DFT results

SOGGA11 predicts that tetragonal Sc4Pd4SnPb (P4/mnc) (remark: doubtful: it includes the strain energy of another functional's geometry) has an energy difference ΔE with respect to the P4/m ordered configuration of 0.317 meV per atom.